Computed values

A (010) film of TiGeSi (about 8 Å thick (on the ordered crystal's own axes), with Ta for the outermost Ge) was studied in MS2, where its work function equals 3.9 eV.